First-principles data

formula	case	functional	remark	result
amorphous ZnO-Al2O3 (molar ratio 80.2:19.8)	-	r2SCAN+rVV10	a learned potential made the glass; this method failed its lab check; its conductivities tend to be low	Allen-Feldman thermal conductivity (600 K) 0.877 W/(m K)
amorphous SiO2-B2O3-ZnO-P2O5 (molar ratio 65.9:14.4:14.4:5.4)	-	r2SCAN with HSE06's shift	a learned potential made the glass	calculated Tauc gap 6.033 eV; refractive index at 633 nm 1.496
amorphous Hf56Ta27Al17 oxide	-	r2SCAN+rVV10	a learned potential made the glass	density 8.24 g/cm³
amorphous TiO2-SiO2-Nb2O5 (molar ratio 52.8:34.8:12.4)	-	r2SCAN+rVV10	a learned potential made the glass; this method failed its lab check; its conductivities tend to be low	Allen-Feldman thermal conductivity at 300 K 0.895 W/(m K); thermal diffusivity at 300 K 0.420 mm²/s
amorphous Te88Ge12	-	r2SCAN+rVV10	a learned potential made the glass; this method failed its lab check; its conductivities tend to be low	Allen-Feldman thermal conductivity (600 K) 0.136 W/(m K)
amorphous Hf18.18La18.18O63.64	Ce atom occupying a Hf site (CeHf), mean over sites	HSE06	this method failed its lab check; a learned potential made the glass	transition level above valence band (+1/0) 0.80 eV; transition level below conduction band (+1/0) 4.54 eV; transition level above valence band (0/-1) 3.24 eV; transition level below conduction band (0/-1) 2.09 eV
amorphous SnO2-In2O3-Ga2O3-ZnO (molar ratio 68.7:12:8.4:10.8)	-	r2SCAN+rVV10	a learned potential made the glass; this method failed its lab check; its conductivities tend to be low	Allen-Feldman thermal conductivity (100 K) 0.449 W/(m K); Allen-Feldman thermal conductivity (150 K) 0.601 W/(m K); Allen-Feldman thermal conductivity (200 K) 0.707 W/(m K); Allen-Feldman thermal conductivity (250 K) 0.782 W/(m K); Allen-Feldman thermal conductivity (400 K) 0.898 W/(m K); Allen-Feldman thermal conductivity (500 K) 0.934 W/(m K)
amorphous SiO2-La2O3-B2O3 (molar ratio 67.5:22.5:9.9)	-	r2SCAN+rVV10	a learned potential made the glass; this method failed its lab check; its conductivities tend to be low	Allen-Feldman thermal conductivity (100 K) 0.350 W/(m K); Allen-Feldman thermal conductivity (150 K) 0.457 W/(m K); Allen-Feldman thermal conductivity (200 K) 0.529 W/(m K); Allen-Feldman thermal conductivity (250 K) 0.580 W/(m K); Allen-Feldman thermal conductivity (400 K) 0.670 W/(m K); Allen-Feldman thermal conductivity (500 K) 0.703 W/(m K)
amorphous Al2O3-GeO2-SiO2-SrO (molar ratio 20.5:37.3:36.1:6)	-	r2SCAN	a learned potential made the glass	static dielectric constant 6.349
amorphous Hf0.89Zr0.11O2	-	r2SCAN+rVV10	a learned potential made the glass	electronic dielectric constant 4.45; static dielectric constant 20.4
amorphous B60N40 (ρ = 2.518 g/cm³)	-	r2SCAN+rVV10	a learned potential made the glass; this method failed its lab check; its conductivities tend to be low	Allen-Feldman thermal conductivity at 300 K 1.73 W/(m K); thermal diffusivity at 300 K 0.776 mm²/s
amorphous Si oxynitride with 50% N	-	r2SCAN+rVV10	a learned potential made the glass	density 2.69 g/cm³
amorphous Ge24As15S32Te29	-	r2SCAN+rVV10	a learned potential made the glass; its conductivities tend to be high	Cahill-Pohl minimum thermal conductivity at 300 K 0.30 W/(m K); Cahill-Pohl minimum thermal conductivity at high temperature 0.31 W/(m K); longitudinal speed of sound 2.53 km/s; transverse speed of sound 1.39 km/s
amorphous Se58As31Te11	-	r2SCAN with HSE06's shift	a learned potential made the glass; this method failed a lab check: Tauc gap, between like materials	calculated Tauc gap 1.356 eV
amorphous Al2O3-ZrO2-GeO2 (molar ratio 22.7:39.3:38)	-	r2SCAN	a learned potential made the glass	static dielectric constant 11.923
amorphous Fe66B29C5	-	r2SCAN	a learned potential made the glass	density 7.05 g/cm³